Simulation summary

- asymmetric Σ3 [11̄0] tilt boundary joining the (332̄) and (1̄ 1̄ 14) planes of two body-centred cubic tantalum grains: RPBE (remark: the same calculation in r2SCAN missed its lab check) grain-boundary energy, γGB 0.748 J/m2
- reaction IrO(cod)* → Ir(cod)* + O* on Ir(211), cod: 1,5-cyclooctadiene: optB88-vdW//rev-vdW-DF2 (remark: the same calculation in rev-vdW-DF2 missed its lab check) intrinsic activation energy of the surface step, from the adsorbed reactant 0.23 eV
- gas-phase dissociative ionization e⁻ + triaz → (CH3)2CHNNN + iPr⁺ + 2 e⁻, parent molecule: the neutral radical of the 1,3-diisopropyltriazenido ligand: PBE0-D3(BJ)//ωB97X-D3(BJ) (remark: not checked against measurements) thermodynamic threshold energy at 0 K 8.05 eV
- clean GaAs(110), C atom (bonded to 3 H and C) of intact adsorbed EtSH, coverage 0.74 × 10¹⁴ cm⁻²: r2SCAN on r2SCAN+rVV10 geometries ground-state Bader charge of C 0.02 e, Bader atomic charge q(C) in the core-hole final state, hole charge counted -1.11 e, ΔN_Bader of the adsorbate (core-hole state minus ground state, overestimates charge transfer) 0.17
- Hf₀.₅Zr₀.₅O₂ in the tetragonal P42/nmc phase with 12.5% cerium substitution on the cation sublattice, in-plane lattice fixed to the polar phase's (001) plane at 0% biaxial strain, most stable orientation of this phase, one Hf₁₄Zr₁₄Ce₄O₆₄ special quasirandom structure: PBEsol (remark: not checked against measurements) calculated bandgap (counting any defect levels) 2.3 eV
- hexagonal SrIn₂ (P6₃/mmc, no. 194): r2SCAN a 5.035 angstrom, lattice parameter c 8.144 angstrom
- Si vacancy near the SiO₂/Si(110) interface, Δz = 6.7 Å into Si from interface 1, site with coordination 4 (all Si): HISS (remark: one site in one model; a nearby site is lower; a lower state of another sort isn't counted; the same calculation in HSE06 missed its lab check) ε(-1/-2) − E_VBM, Si 1.32 eV
- aqueous Si-O scission with F⁻ as the etching species (Si(OSiH₃)(OH)₂-OSiH₃ cluster for SiO₂), 3 added explicit waters, c(etchant) = 1 mol/L, along the associative path: B3LYP-D4/C-PCM (remark: this method missed its lab check) Gibbs free energy increase at 25 °C between the two points that define the ωB97M-V barrier 75.7 kJ mol⁻¹